wurtzite Al<sub>0.67</sub>Sc<sub>0.33</sub>N containing 8.33 at.% yttrium relative to total cations, zero stress, one Al<sub>28</sub>Sc<sub>16</sub>Y<sub>4</sub>N<sub>48</sub> special quasirandom structure (SQS) by PBEsol → piezoelectrically stiffened longitudinal sound velocity along the c axis 7.99 km s⁻¹
wurtzite GaN with Nd on 25% of the cation sites, stress-free, one quasi-random Ga36Nd12N48 cell by r2SCAN+rVV10 (remark: not checked against measurements) → piezoelectrically stiffened longitudinal sound velocity along the c axis 6.44 km s⁻¹
wurtzite AlN containing 25 at.% gadolinium relative to total cations, zero stress, one Al<sub>36</sub>Gd<sub>12</sub>N<sub>48</sub> special quasirandom structure (SQS) by HSE06 → piezoelectrically stiffened longitudinal sound velocity along the c axis 7.65 km s⁻¹
wurtzite AlN with 8.33% Zn and 8.33% Si on the cation sublattice, (0001) thin film under -1% biaxial strain, one quasirandom Al<sub>40</sub>Zn<sub>4</sub>Si<sub>4</sub>N<sub>48</sub> supercell by r2SCAN+rVV10 (remark: not checked against measurements) → piezoelectrically stiffened longitudinal sound velocity along the c axis 10.90 km s⁻¹
wurtzite-type AlN doped with titanium on 8.33% of the cation sites and carbon on 8.33% of the anion sites, zero stress, one Al<sub>44</sub>Ti<sub>4</sub>C<sub>4</sub>N<sub>44</sub> special quasirandom structure (SQS) by r2SCAN+rVV10 → piezoelectrically stiffened longitudinal sound velocity along the c axis 10.44 km s⁻¹
wurtzite GaN with 12.5% Zn and 4.17% W on the cation sublattice, zero stress, one Ga<sub>40</sub>Zn<sub>6</sub>W<sub>2</sub>N<sub>48</sub> special quasirandom structure (SQS) by r2SCAN+rVV10 (remark: not checked against measurements) → piezoelectrically stiffened longitudinal sound velocity along the c axis 7.47 km s⁻¹
wurtzite AlN with 8.33% Zn and 8.33% Zr on the cation sublattice, zero stress, one Al<sub>40</sub>Zn<sub>4</sub>Zr<sub>4</sub>N<sub>48</sub> special quasirandom structure (SQS) by PBEsol → piezoelectrically stiffened longitudinal sound velocity along the c axis 9.32 km s⁻¹
wurtzite AlN with Mg on 16.7% of the cation sites and Ti on 16.7% of the cation sites, (0001) film at +2% biaxial strain, one quasi-random Al32Mg8Ti8N48 cell by PBEsol (remark: not checked against measurements) → piezoelectrically stiffened longitudinal sound velocity along the c axis 8.42 km s⁻¹
wurtzite AlN with 16.7% Ca and 16.7% Zr on the cation sublattice, (0001) thin film under +1% biaxial strain, one quasirandom Al<sub>32</sub>Ca<sub>8</sub>Zr<sub>8</sub>N<sub>48</sub> supercell by r2SCAN (remark: not checked against measurements) → piezoelectrically stiffened longitudinal sound velocity along the c axis 7.99 km s⁻¹
wurtzite Al0.67Sc0.33N with Y on 16.7% of the cation sites, (0001) film at +1% biaxial strain, one quasi-random Al24Sc16Y8N48 cell by PBEsol (remark: not checked against measurements) → piezoelectrically stiffened longitudinal sound velocity along the c axis 7.46 km s⁻¹
w-Ga<sub>0.75</sub>Sc<sub>0.25</sub>N with mutually compensating cation and nitrogen vacancies (2.08% and 2.08% of the respective sublattices), zero stress, one Ga<sub>35</sub>Sc<sub>12</sub>N<sub>47</sub> special quasirandom structure (SQS) by HSE06 (remark: not checked against measurements) → piezoelectrically stiffened longitudinal sound velocity along the c axis 7.26 km s⁻¹
wurtzite AlN with 4.17% Mg and 4.17% Sn on the cation sublattice, zero stress, one Al<sub>44</sub>Mg<sub>2</sub>Sn<sub>2</sub>N<sub>48</sub> special quasirandom structure (SQS) by HSE06 → piezoelectrically stiffened longitudinal sound velocity along the c axis 10.58 km s⁻¹